tetragonal PbTiO3 [P4mm], V substituting for Ti, 8.33% V by r²SCAN+rVV10 (remark: doubtful: it relaxed to a cell whose proportions differ from the given one's by over 8%) -> total spin moment per cell 1 μ_B, maximum local spin moment 0.743 μ_B